First-principles data

Task: estimate the r2SCAN meta-GGA result for a neutral Pd-on-Rh antisite in RhPdIn2 [P4/mmm] (32-atom cell).
Answer: mean radial displacement of the defect's first coordination shell (positive outward) 0.021 Å and maximum host-atom displacement 0.022 Å

Q: What does r2SCAN meta-GGA give for a neutral Rh vacancy in Sc2Rh6B [Fm-3m] (36-atom cell)?
A: The mean radial displacement of the defect's first coordination shell (positive outward) is -0.246 Å and the maximum host-atom displacement is 0.246 Å.

Task: estimate the DFT (PBEsol) result for a neutral As vacancy in RbMnAs [P4/nmm] (24-atom cell) (remark: doubtful: this method may have relaxed the cell to another structure than the given one).
Answer: mean radial displacement of the defect's first coordination shell (positive outward) -0.002 Å and maximum host-atom displacement 0.057 Å

Task: estimate the r2SCAN meta-GGA result for a neutral Ag-on-Al antisite (site 1 of 3) in AgAl6 [R-3m] (28-atom cell).
Answer: mean radial displacement of the defect's first coordination shell (positive outward) 0.011 Å and maximum host-atom displacement 0.025 Å

Q: What does r2SCAN meta-GGA give for a neutral Sb-on-Ga antisite (site 1 of 6) in Ga6P4AsSb [Pm] (24-atom cell)?
A: The mean radial displacement of the defect's first coordination shell (positive outward) is 0.197 Å and the maximum host-atom displacement is 0.293 Å.

Task: estimate the r2SCAN meta-GGA result for the neutral point defect V_{Rb} in Rb-Na-Au-Bi compound RbNa2Au3Bi2 [R-3m] (32-atom supercell).
Answer: mean radial displacement of the defect's first coordination shell (positive outward) -0.038 Å and maximum host-atom displacement 0.152 Å

Task: estimate the r2SCAN meta-GGA result for the neutral point defect V_{Ga} (5-fold site) in Y-Cu-Ga compound YCu2Ga2 [P4/nmm] (30-atom supercell).
Answer: mean radial displacement of the defect's first coordination shell (positive outward) -0.564 Å and maximum host-atom displacement 1.918 Å

Q: What does r2SCAN meta-GGA give for the neutral point defect V_{Cd} in CaCdPH [P6_3mc] (32-atom supercell)?
A: The mean radial displacement of the defect's first coordination shell (positive outward) is 0.061 Å and the maximum host-atom displacement is 0.200 Å.

Task: estimate the r2SCAN meta-GGA result for the neutral point defect V_{La} in rocksalt LaS (32-atom supercell).
Answer: mean radial displacement of the defect's first coordination shell (positive outward) 0.016 Å and maximum host-atom displacement 0.016 Å

Task: estimate the r2SCAN meta-GGA result for a neutral Sb-on-As antisite (site 2 of 3) in Al6As5Sb [Pmm2] (72-atom cell).
Answer: mean radial displacement of the defect's first coordination shell (positive outward) 0.142 Å and maximum host-atom displacement 0.150 Å

Q: What does r2SCAN meta-GGA give for the neutral point defect V_{Pd} in Hf-Pd-Ni compound Hf2PdNi9 [P4/mmm] (48-atom supercell)?
A: The mean radial displacement of the defect's first coordination shell (positive outward) is -0.080 Å and the maximum host-atom displacement is 0.113 Å.

Task: estimate the HSE06 hybrid DFT result for the neutral point defect S_{Se} (site 3 of 5) in Pb5SnSSe5 [P1] (36-atom supercell).
Answer: mean radial displacement of the defect's first coordination shell (positive outward) -0.048 Å and maximum host-atom displacement 0.114 Å